Computed values

Crystal  Case  Theory  Remark  Result
gas-phase ligand exchange CoCp2 + AlH3 → CoHCp + AlH2Cp  -  ωB97M-V//ωB97X-D3(BJ)  not checked against measurements  ΔH of reaction at 298 K 71.0 kJ mol⁻¹; Gibbs free energy of reaction at 100 °C and 1 bar 48.3 kJ mol⁻¹; Gibbs free energy of reaction at 200 °C and 1 bar 41.7 kJ mol⁻¹; Gibbs free energy of reaction at 300 °C and 1 bar 35.0 kJ mol⁻¹; Gibbs free energy of reaction at 400 °C and 1 bar 28.3 kJ mol⁻¹
gas-phase reaction W((CH3)3CN)2(N(CH3)2)2 → WH((CH3)3CN)2(N(CH3)2) + CH3NCH2  -  ωB97M-V//PBE0-D3(BJ)  not checked against measurements  molar reaction enthalpy at 298 K 151.6 kJ mol⁻¹
gas-phase reaction Ru(EtCp)(dmpd) + Si(OH)4 → Ru(OSi(OH)3)(dmpd) + EtCpH  second reactant: a molecular model of a silanol, in a model with no Si-H; surface modeled: silica; EtCpH: 1-ethylcyclopentadiene, dmpd: 2,4-dimethylpentadienyl  PW6B95-D3(BJ)//ωB97X-D3(BJ)  not checked against measurements; the new group bends back onto the metal, which a surface may not allow  ΔH of reaction at 298 K 189.4 kJ mol⁻¹
gas-phase reaction Ge(hmds)2 + NH3 → Ge(NH2)(hmds) + SiMe3(NHSiMe3)  hmds: bis(trimethylsilyl)amido  ωB97M-V//PBE0-D3(BJ)  not checked against measurements  enthalpy change of the reaction at 298 K -8.7 kJ mol⁻¹; G(products) − G(reactants) at 298 K and 1 bar -33 kJ mol⁻¹; G(products) − G(reactants) at 500 K and 1 bar -50 kJ mol⁻¹; G(products) − G(reactants) at 700 K and 1 bar -68 kJ mol⁻¹